When GdO16WZr6 in I422, no. 97 is calculated with r2SCAN (remark: the magnetic order is undecided), the magnetic moment is 0.33 μB/atom. We ran r2SCAN on GeO4Po in I41/amd, no. 141 and found that its density is 7.19 g/cm³ and its cohesive energy is 4.32 eV/atom.